short-circuited Ru(0001)/Hf0.5Zr0.5O2(111)/Ru(0001) capacitor with a polar Pca2_1 film, 6 cation monolayers, chemically ordered alloy, epitaxially strained hcp Ru, ideal abrupt monodomain, nonpolar reference cubic fluorite, W substituted for the electrode metal in the plane next to the film at the top interface, P pointing into the top interface | TASK on r2SCAN+rVV10 geometries (remark: not checked against measurements; the film became distorted at an interface) | n-type barrier-height shift at the top interface compared with the unmodified one: -0.88 eV
(001)-oriented polar orthorhombic Hf0.5Zr0.5O2 (space group Pca2_1) between short-circuited titanium-terminated TiN(111) electrodes, thickness 8 cation planes, ordered alloy, rock-salt TiN strained to the film's in-plane lattice, abrupt single-domain, P relative to the cubic fluorite reference, Ta in place of the metal of the top interface's first electrode plane, P oriented toward the top interface | TASK on r2SCAN+rVV10 geometries (remark: not checked against measurements; the reference film became distorted at an interface) | n-type barrier-height shift at the top interface compared with the unmodified one: 1.12 eV
short-circuited W(110)/Hf0.5Zr0.5O2(001)/W(110) capacitor with a polar Pca2_1 film, 8 cation planes thick, ordered alloy, bcc W strained to fit the film, abrupt single-domain model, polarization relative to cubic fluorite, Pt replacing the metal in the top electrode's first plane, P pointing toward the top interface | TASK on r2SCAN+rVV10 geometries (remark: not checked against measurements; an electrode reconstructed) | n-type barrier-height shift at the top interface compared with the unmodified one: 1.19 eV